Simulation summary

Formula, Space group, Case, Theory, Result
La2RhIr, "Amm2, #38", -, r²SCAN, C_abs/V of a small sphere in water (400–700 nm) 12 μm²/μm³; C_abs/V of a small sphere in water (700–1350 nm) 3.2 μm²/μm³
AgNpH2Cl8, "P-1, #2", 237Np nuclear gamma resonance (NGR) spectrum, r2SCAN+rVV10, isomer shift (IS) at the Np site relative to NpAl2 -24 mm/s
Ca5As8, "C2/m, #12", -, r2SCAN+rVV10, electron effective mass along b 0.32 m0; conduction-band effective mass 8° off the bc-plane normal 0.34 m0; electron effective mass along a direction 8° from [001] 1.2 m0
TaRu2, "Cmmm, #65", -, r²SCAN, real part of the relative permittivity at 633 nm 4.1; imaginary part of the dielectric function at 633 nm 28
ordered IrIn0.5Al0.5, "P4/mmm, #123", -, r²SCAN, λ_dip (reflectance) 440 nm; reflectivity at the bottom of the spectral dip 40 %
Rb3Pa2H2O5, "I4/mmm, #139", -, r²SCAN, H-site V_zz 0.25 ×10²¹ V/m²; hydrogen electric field gradient (EFG) asymmetry parameter 0.00; magnitude of the H quadrupole coupling constant 0.017 MHz; maximum hydrogen nuclear quadrupole resonance (NQR) frequency 0.013 MHz
Hf4PN3, "P6_3/mmc, #194", -, r²SCAN, atomic volume 13 Å^3/atom
ZrPt5Si, P4/mmm, -, r²SCAN, absorptive part of the interband relative permittivity at 3 eV 24; absorptive part of the interband relative permittivity at 5 eV 11